Calculated properties

a-InGaZnO4 model prepared by cooling at 3 K/ps, O atom (bonded to 2 In and 1 Ga at 1.83 to 2.18 Å), no defects, quench #3; HSE06 on r²SCAN geometries (remark: such values missed their lab check; a learned potential made the glass); C_Q(¹⁷O) 4.92 MHz
amorphous mixed oxide of indium, gallium and zinc in the atomic proportions 1:3:2, O atom (bonded to 2 Ga and 1 Zn at 1.82 to 2.00 Å) (the lower in coupling of 2 such), no defects, quench #7; HSE06 on r²SCAN geometries (remark: such values missed their lab check; a learned potential made the glass); C_Q(¹⁷O) 5.62 MHz